Computed values

gaseous Ga(SH)3, name: tris(sulfanyl)gallium
functional: ωB97M-V//ωB97X-D3(BJ)
S(3p) character of the hole left by vertical ionisation: 99 %
r_rms of the orbital vacated on vertical ionisation: 2.1 Å